formula, space group, system, functional, remark, result
BaMg₂P₂, "P-3m1, no. 164", P vacancy, HSE06, further charges may be stable, transition level above valence band (+3/+2) 0.12 eV; transition level below conduction band (+3/+2) 1.67 eV; transition level above valence band (+2/+1) 0.60 eV; transition level below conduction band (+2/+1) 1.19 eV; transition level above valence band (+1/0) 1.76 eV; transition level below conduction band (+1/0) 0.03 eV
potassium cesium antimonide (CsK₂Sb), "Fm-3m, no. 225", "Ba on the K site, under the most favorable growth conditions for the defect", r2SCAN+rVV10 with HSE06 band edges, -, formation energy with Fermi level at valence band top (charge +1) -0.79 eV; formation energy with Fermi level at valence band top (charge 0) 0.96 eV